Within LDA, HfVS2Se2 [P-3m1] is found to have a formation energy of -1.3 eV per atom. Within TM, Au3Ni5 [I-4m2] (remark: doubtful: it includes the strain energy of another functional's geometry) is found to have a formation energy of 0.1 eV per atom. Within OFR2, Sc2PAs [R-3m] is found to have a formation energy of -1.6 eV per atom. Ga<sub>8</sub>Se<sub>3</sub>Te<sub>5</sub> [Pm, #6] (ordered, space group Pm, 53% unlike pairs) was studied in LDA (remark: doubtful: it includes the strain energy of another functional's geometry), where its formation energy equals -0.4 eV per atom. Within HSE06, CaLaMg<sub>6</sub> [P-6m2, #187] (remark: doubtful: it includes the strain energy of another functional's geometry) is found to have a formation energy of -0.1 eV per atom. CsF<sub>6</sub>LaZn [P312, #149] was studied in r2SCAN, where its formation energy equals -3.4 eV per atom. Within HSE06, HgLi<sub>2</sub>S<sub>2</sub>Se<sub>2</sub>Si [Aem2, #39] is found to have a formation energy of -0.9 eV per atom. Within PET-OMat-S (machine-learned potential), TaNi [Pnma] is found to have a formation energy of -0.2 eV per atom. Within LDA, Bi<sub>4</sub>Ga<sub>7</sub>P<sub>2</sub>Sb [R3m, #160] (remark: doubtful: it includes the strain energy of another functional's geometry) is found to have a formation energy of 0.0 eV per atom. Ba<sub>2</sub>N [R-3m, #166] was studied in optB88-vdW (remark: doubtful: it includes the strain energy of another functional's geometry), where its formation energy equals -0.6 eV per atom. UAsTe [I4/mmm] was studied in PET-OMat-S (machine-learned potential), where its formation energy equals -0.7 eV per atom. Al<sub>3</sub>Co<sub>3</sub>CuIr [P4mm, #99] was studied in r2SCAN+rVV10 (remark: doubtful: it includes the strain energy of another functional's geometry), where its formation energy equals -0.3 eV per atom. Within r2SCAN, Ca3In2O6 [I4/mmm] is found to have a formation energy of -2.4 eV per atom. NaP<sub>2</sub>Pb<sub>2</sub>Rb [P3m1, #156] was studied in r2SCAN+SOC, where its formation energy equals -0.3 eV per atom. InMg<sub>3</sub>N<sub>3</sub> [P6<sub>3</sub>/mmc, #194] was studied in WC (remark: doubtful: it includes the strain energy of another functional's geometry), where its formation energy equals -0.4 eV per atom. In the lab, SnV3 (Pm-3n) shows a formation enthalpy of -66.9 kJ/mol (cubic, 298 K). A15 SnV<sub>3</sub> [Pm-3n, #223] was studied in RPA@r2SCAN, where its formation energy equals -0.2 eV per atom. Cd<sub>3</sub>Pb<sub>3</sub>SeTe<sub>5</sub> [Cm, #8] was studied in MACE-MPA-0 (machine-learned potential), where its formation energy equals -0.4 eV per atom. Within vdW-DF, N<sub>2</sub>NbV [Fdd2, #43] is found to have a formation energy of -1.3 eV per atom. Within MACE-MPA-0 (machine-learned potential), La<sub>2</sub>SbSe [Imma, #74] is found to have a formation energy of -1.6 eV per atom. Within LDA, CaCdCu<sub>4</sub>O<sub>6</sub> [Pmm2, #25] (remark: doubtful: it includes the strain energy of another functional's geometry) is found to have a formation energy of -1.3 eV per atom. RhPbS [P21/c] was studied in MS-PBEl (remark: doubtful: it includes the strain energy of another functional's geometry), where its formation energy equals -0.3 eV per atom. Cd5HgS5Te [P3m1] was studied in PBEsol, where its formation energy equals -0.5 eV per atom. Mn<sub>2</sub>SeTe [P3m1, #156] was studied in HSE06 (remark: not the ground state; doubtful: two programs disagree under PBEsol), where its formation energy equals -0.8 eV per atom. Within HSE06, Cl<sub>6</sub>HgSi [R-3, #148] is found to have a formation energy of -0.8 eV per atom. AsCuSr [I4<sub>1</sub>md, #109] was studied in r2SCAN, where its formation energy equals -0.9 eV per atom. CCsFO<sub>3</sub>Pb [P-6m2, #187] was studied in PBEsol, where its formation energy equals -1.8 eV per atom. Within PET-MAD-S 1.6 (machine-learned potential), FN<sub>2</sub>Rb<sub>2</sub> [C2/m, #12] is found to have a formation energy of -1.3 eV per atom. Hf3Sc2In3 [Immm] was studied in SOGGA (remark: doubtful: it includes the strain energy of another functional's geometry), where its formation energy equals -0.2 eV per atom. Within HSE06, Ge3Sn2S3Te2 [Cm] (remark: doubtful: it includes the strain energy of another functional's geometry) is found to have a formation energy of -0.1 eV per atom. Al<sub>6</sub>As<sub>5</sub>P [R3, #146] was studied in PBEsol, where its formation energy equals -0.5 eV per atom. Within HSE06, TiMo4In [F-43m] (remark: doubtful: it includes the strain energy of another functional's geometry) is found to have a formation energy of 0.2 eV per atom. Within PBEsol, NiV [Pm-3m, #221] is found to have a formation energy of 0.0 eV per atom.